First-principles data

Crystal & Space group & Theory & Result \\
\hline
SnInTe$_2$ & P4/mmm, #123 & mBEEF & density of states within about 0.2 eV of the Fermi level 0.406 states/eV per atom; mean Fermi velocity 6.208 10⁵ m/s \\
Hf3ZrO2Te2 & P3m1 & rSCAN & density of states within about 0.2 eV of the Fermi level 0.547 states/eV per atom \\